{"compound": "chalcopyrite ZnSnSb2(100) on top of chalcopyrite CuInTe2(001), lattice match 2", "method": "HSE06", "remark": "not checked against measurements", "valence band offset ΔEv (positive if lower in CuInTe2) [eV]": 0.08, "conduction band offset ΔEc (positive if lower in CuInTe2) [eV]": -0.39}